DFT results

LAK on r2SCAN geometries predicts that a Zn atom (bonded to 4 O; 2.28 Å from the defect) at an O vacancy holding two H (charge +2; as one H on metal and a hydroxyl; the missing O was bonded to 1 In and 3 Zn; nearest metals Zn at 1.8 Å, In at 2.0 Å, Zn at 2.4 Å, Zn at 2.4 Å and In at 3.6 Å) in amorphous In-Ga-Zn-O (In:Ga:Zn = 5:1:6) (remark: such values missed their lab check; a learned potential made the glass; includes a lasting rearrangement of the glass) has a nuclear quadrupole coupling constant C_Q of ⁶⁷Zn of 26.2 MHz.